First-principles data

orthorhombic KCNSe (010) surface in Pbcm, 13.4 Å thick film
functional: PBEsol
IP: 5.59 eV

monoclinic TlHfS2Cl (001) surface in P21/m, 8.4 Å thick film
functional: HSE06
IP: 6.76 eV